{"compound": "CF3 on an a-Al2O3 surface with an OH density of 7.2 nm⁻²", "system": "adsorbed as the whole molecule, 0.90 per square nanometre", "method": "r²SCAN+rVV10", "remark": "one small patch, and a learned potential made the glass; the surface is metastable, as it has a lower form", "deformation energy of the surface [eV]": 0.01, "adsorbate deformation energy [eV]": 0.01, "adsorbate-surface interaction energy E_int at the adsorbed geometry [eV]": -0.45, "ΔEc,nl on adsorption (nonlocal dispersion term) [eV]": -0.21, "adsorption ΔZPE [eV]": 0.02, "ω_max of the adsorbate (harmonic) [cm^-1]": 1204}